DFT results

optB88-vdW//rev-vdW-DF2 run on the reaction cyclo[CH2CH2CH2CH2CH2CH2CHCH]* → cyclo[CH2CH2CH2CHCH2CH2CHCH]* + H* on Ru(0001) (remark: the same calculation in rev-vdW-DF2 missed its lab check) finished: E_TS − E_IS, with the adsorbed reactant as initial state = 0.89 eV, transition-state energy referenced to the vapour-phase reactant = -0.88 eV
rev-vdW-DF2 run on dissociation of adsorbed MoH into adsorbed Mo and H on Si-terminated tetragonal MoSi2(112) (remark: this method missed its lab check; the barrier may be too low, as DFT didn't follow the whole path) finished: E_TS − E_IS, with the adsorbed reactant as initial state = 0.69 eV
optB88-vdW//rev-vdW-DF2 run on the reaction SiFN(CH3)2* → N(CH3)2* + SiF* on Si-terminated C54-TiSi2(111) (remark: the same calculation in rev-vdW-DF2 missed its lab check) finished: E_TS − E_IS, with the adsorbed reactant as initial state = 0.58 eV
rev-vdW-DF2 run on Br-transfer step from adsorbed BHBr2 to the Mo(321) surface, BHBr2* → BHBr* + Br* (remark: this method missed its lab check) finished: E_TS − E_IS, with the adsorbed reactant as initial state = 0.01 eV, transition-state energy referenced to the vapour-phase reactant = -2.85 eV
rev-vdW-DF2 run on the reaction HfHCl* → HfH* + Cl* on Hf/N-terminated HfN(100) (remark: this method missed its lab check; the program warned about an electronic state) finished: E_TS − E_IS, with the adsorbed reactant as initial state = 1.12 eV
rev-vdW-DF2 run on the reaction CH2CH* → CH2C* + H* on Ir(211) (remark: this method missed its lab check) finished: E_TS − E_IS, with the adsorbed reactant as initial state = 0.55 eV
optB88-vdW//rev-vdW-DF2 run on the reaction Al(N(CH3)2)(acac)* → Al(N(CH3)2)* + acac* on Al-terminated θ-CuAl2(001), acac: acetylacetonate (remark: the same calculation in rev-vdW-DF2 missed its lab check; DFT didn't follow the whole path) finished: E_TS − E_IS, with the adsorbed reactant as initial state = 0.97 eV
optB88-vdW//rev-vdW-DF2 run on SiI3CH2CHCH2(ads) → SiI2CH2CHCH2(ads) + I(ads) on NiSi(111) with mixed Ni/Si termination (remark: the same calculation in rev-vdW-DF2 missed its lab check) finished: E_TS − E_IS, with the adsorbed reactant as initial state = 0.41 eV, transition-state energy referenced to the vapour-phase reactant = -1.59 eV